{"formula": "Zn4CuBa4", "sg": "No. 137", "xc": "r²SCAN+rVV10", "magnetic moment per atom [μB per atom]": 0.00}
{"formula": "V6GaGe", "sg": "Pm-3", "xc": "r²SCAN", "magnetic moment per atom [μB per atom]": 0.00}
{"formula": "TiMnP", "sg": "P-62m", "xc": "r²SCAN", "magnetic moment per atom [μB per atom]": 0.19}
{"formula": "TiMgRbBr6", "sg": "No. 15", "xc": "r²SCAN+U+rVV10", "magnetic moment per atom [μB per atom]": 0.11}